Computed values

HfSnTi2O8 in P2, No. 3 | DFT-PBE | enthalpy of formation -2.7 eV per atom
Al2Sc3N5 in R-3m | PET-OMAD-S (machine-learned potential) | enthalpy of formation -1.7 eV per atom